Calculated properties

| Crystal | System | Theory | Remark | Result |
|---|---|---|---|---|
| gaseous SiMe3(iBu) | - | PBE0-D3(BJ) | - | molecular dipole 0.09 D; HOMO energy, E_HOMO -7.78 eV; computed HOMO–LUMO gap 7.53 eV; E_ZPVE 611.0 kJ mol⁻¹; molar entropy under standard conditions of pressure, 298 K 459 J/(mol K); ω of the strongest IR band (harmonic) 856 cm-1 |
| gaseous Si(OH)(OSiH3)2(SCH2CH3) | - | ωB97X-D3(BJ) | - | μ_tot 1.58 D |
| H–Cs pair (neutral atoms, isolated) | lowest-lying state found, taken as positive with the positive pole at Cs | scalar-relativistic r²SCAN | - | dipole moment at a separation of 0.25 Å 1.96 D; dipole moment at a separation of 0.3 Å -0.25 D; dipole moment at a separation of 0.35 Å -0.03 D; dipole moment at a separation of 0.4 Å 0.27 D; dipole moment at a separation of 0.45 Å 0.64 D; dipole moment at a separation of 0.5 Å 1.52 D |
| Ar–Cd pair (neutral atoms, isolated) | lowest-lying state found, taken as positive with the positive pole at Cd | scalar-relativistic r²SCAN | the basis may hold a barely bound electron too tightly | dipole moment at a separation of 0.45 Å -3.58 D |
| an isolated pair of neutral Se and Kr atoms | lowest electronic state found, positive if the Kr end is positive | scalar-relativistic r²SCAN | - | dipole moment at a separation of 0.3 Å 0.89 D; dipole moment at a separation of 0.35 Å 0.46 D; dipole moment at a separation of 0.4 Å -3.89 D; dipole moment at a separation of 0.45 Å 0.84 D; dipole moment at a separation of 0.5 Å 0.72 D; dipole moment at a separation of 0.6 Å 1.12 D |
| gaseous SnCl3(OAc) | name: (acetato)trichlorotin | ωB97M-V without VV10//ωB97X-D3(BJ) | - | μ_tot 4.23 D |
| gaseous TaCl2(OH) | name: dichloro(hydroxo)tantalum | ωB97M-V without VV10//ωB97X-D3(BJ) | a ground state's spin is unsure; spin-contaminated | μ_tot 2.80 D |
| gaseous TiClF3 | - | ωB97X-D3(BJ) | - | μ_tot 0.09 D |
| gaseous Ru(nacnac)3 | nacnac: N,N'-dimethyl-2,4-pentanediiminato | PBE0-D3(BJ) | - | molecular dipole 0.79 D; HOMO energy, E_HOMO -4.34 eV; computed HOMO–LUMO gap 2.79 eV; E_ZPVE 1540.3 kJ mol⁻¹; molar entropy under standard conditions of pressure, 298 K 814 J/(mol K); ω of the strongest IR band (harmonic) 1558 cm-1 |
| an isolated pair of neutral Ge and Mo atoms | lowest electronic state found, positive if the Mo end is positive | scalar-relativistic r²SCAN | - | dipole moment at a separation of 0.7 Å 4.09 D; dipole moment at a separation of 0.8 Å 4.27 D; dipole moment at a separation of 0.9 Å 4.07 D; dipole moment at a separation of 1 Å 3.65 D; dipole moment at a separation of 1.1 Å 3.19 D; dipole moment at a separation of 1.2 Å 1.28 D |
| gaseous Hf(OMe)4(NH2Me) | - | PBE0-D3(BJ) | - | molecular dipole 1.71 D; HOMO energy, E_HOMO -7.10 eV; computed HOMO–LUMO gap 6.78 eV; E_ZPVE 609.4 kJ mol⁻¹; molar entropy under standard conditions of pressure, 298 K 627 J/(mol K); ω of the strongest IR band (harmonic) 1194 cm-1 |
| gaseous Cd(NEtMe)2 | - | PBE0-D3(BJ) | - | molecular dipole 0.43 D; HOMO energy, E_HOMO -5.48 eV; computed HOMO–LUMO gap 4.96 eV; E_ZPVE 572.8 kJ mol⁻¹; molar entropy under standard conditions of pressure, 298 K 492 J/(mol K); ω of the strongest IR band (harmonic) 2935 cm-1 |
| gaseous Hf(NH2)4 | name: tetraamidohafnium | ωB97M-V without VV10//ωB97X-D3(BJ) | - | μ_tot 0.00 D |
| gaseous Ru(dmpd)2 | dmpd: 2,4-dimethylpentadienyl | ωB97X-D3(BJ) | - | μ_tot 2.13 D |
| gaseous BCl3(thf) | thf: tetrahydrofuran | PBE0-D3(BJ) | - | molecular dipole 7.15 D; HOMO energy, E_HOMO -7.88 eV; computed HOMO–LUMO gap 7.33 eV; E_ZPVE 336.8 kJ mol⁻¹; molar entropy under standard conditions of pressure, 298 K 414 J/(mol K); ω of the strongest IR band (harmonic) 780 cm-1 |
| gaseous Pd(OAc)2 | - | PBE0-D3(BJ) | - | molecular dipole 0.18 D; HOMO energy, E_HOMO -7.47 eV; computed HOMO–LUMO gap 5.07 eV; E_ZPVE 272.5 kJ mol⁻¹; molar entropy under standard conditions of pressure, 298 K 418 J/(mol K); ω of the strongest IR band (harmonic) 1542 cm-1 |
| an isolated pair of neutral Ba and Lu atoms | lowest electronic state found, positive if the Lu end is positive | scalar-relativistic r²SCAN | - | dipole moment at a separation of 0.4 Å 0.69 D; dipole moment at a separation of 0.45 Å 4.62 D; dipole moment at a separation of 0.5 Å 1.44 D; dipole moment at a separation of 0.6 Å 0.17 D; dipole moment at a separation of 0.7 Å -4.26 D; dipole moment at a separation of 0.8 Å -5.92 D |
| W–Tl pair (neutral atoms, isolated) | lowest-lying state found, taken as positive with the positive pole at Tl | scalar-relativistic r²SCAN | - | dipole moment at a separation of 0.45 Å -2.27 D; dipole moment at a separation of 0.5 Å -2.42 D; dipole moment at a separation of 0.6 Å -3.95 D; dipole moment at a separation of 0.7 Å -5.32 D; dipole moment at a separation of 0.8 Å -4.30 D; dipole moment at a separation of 0.9 Å -4.04 D |
| gaseous HfO2 | name: hafnium dioxide | ωB97M-V without VV10//ωB97X-D3(BJ) | - | μ_tot 8.39 D |
| gaseous AlEt3 | name: triethylaluminium | ωB97M-V without VV10//ωB97X-D3(BJ) | - | μ_tot 0.01 D |
| gaseous SiMe3(NiPr2) | - | PBE0-D3(BJ) | - | molecular dipole 0.45 D; HOMO energy, E_HOMO -5.91 eV; computed HOMO–LUMO gap 5.67 eV; E_ZPVE 805.3 kJ mol⁻¹; molar entropy under standard conditions of pressure, 298 K 527 J/(mol K); ω of the strongest IR band (harmonic) 850 cm-1 |
| Kr–Ta pair (neutral atoms, isolated) | lowest-lying state found, taken as positive with the positive pole at Ta | scalar-relativistic r²SCAN | - | dipole moment at a separation of 0.35 Å -0.98 D; dipole moment at a separation of 0.4 Å 1.15 D; dipole moment at a separation of 0.45 Å 0.92 D; dipole moment at a separation of 0.5 Å -2.61 D; dipole moment at a separation of 0.6 Å -3.88 D; dipole moment at a separation of 0.7 Å -3.51 D |
| gaseous GeH3(NEtMe) | - | PBE0-D3(BJ) | - | molecular dipole 0.49 D; HOMO energy, E_HOMO -6.27 eV; computed HOMO–LUMO gap 6.04 eV; E_ZPVE 351.0 kJ mol⁻¹; molar entropy under standard conditions of pressure, 298 K 371 J/(mol K); ω of the strongest IR band (harmonic) 841 cm-1 |
| gaseous SiMe3(OiPr) | - | PBE0-D3(BJ) | - | molecular dipole 0.96 D; HOMO energy, E_HOMO -7.51 eV; computed HOMO–LUMO gap 7.26 eV; E_ZPVE 549.6 kJ mol⁻¹; molar entropy under standard conditions of pressure, 298 K 453 J/(mol K); ω of the strongest IR band (harmonic) 1060 cm-1 |
| gaseous Si(OCH3)2(CH2CH2CH3)(OSiH2OSiH2OH) | - | ωB97X-D3(BJ) | - | μ_tot 2.82 D |
| gaseous Hf(OSi(NH2)3)(N(CH3)2)3 | - | ωB97X-D3(BJ) | - | μ_tot 2.75 D |
| gaseous B(allyl)Cl2 | - | PBE0-D3(BJ) | - | molecular dipole 1.14 D; HOMO energy, E_HOMO -7.57 eV; computed HOMO–LUMO gap 6.22 eV; E_ZPVE 201.8 kJ mol⁻¹; molar entropy under standard conditions of pressure, 298 K 364 J/(mol K); ω of the strongest IR band (harmonic) 926 cm-1 |
| H–Os pair (neutral atoms, isolated) | lowest-lying state found, taken as positive with the positive pole at Os | scalar-relativistic r²SCAN | - | dipole moment at a separation of 0.07 Å 0.00 D; dipole moment at a separation of 0.1 Å 0.02 D; dipole moment at a separation of 0.125 Å 0.02 D; dipole moment at a separation of 0.15 Å 0.07 D; dipole moment at a separation of 0.2 Å 0.09 D; dipole moment at a separation of 0.25 Å 0.12 D |
| gaseous HfCp(OH)3 | - | PBE0-D3(BJ) | - | molecular dipole 2.93 D; HOMO energy, E_HOMO -7.31 eV; computed HOMO–LUMO gap 6.95 eV; E_ZPVE 318.0 kJ mol⁻¹; molar entropy under standard conditions of pressure, 298 K 472 J/(mol K); ω of the strongest IR band (harmonic) 352 cm-1 |
| gaseous c-Si6H12 | name: cyclohexasilane | ωB97M-V without VV10//ωB97X-D3(BJ) | - | μ_tot 0.00 D; static isotropic electronic polarizability α_iso 26.7 Å3 |
| gaseous SiF4(OMe2) | - | PBE0-D3(BJ) | - | molecular dipole 2.59 D; HOMO energy, E_HOMO -8.05 eV; computed HOMO–LUMO gap 7.74 eV; E_ZPVE 246.8 kJ mol⁻¹; molar entropy under standard conditions of pressure, 298 K 423 J/(mol K); ω of the strongest IR band (harmonic) 956 cm-1 |
| gaseous HfCl3(NiPr2) | name: trichloro(diisopropylamido)hafnium | ωB97M-V without VV10//ωB97X-D3(BJ) | - | μ_tot 3.98 D |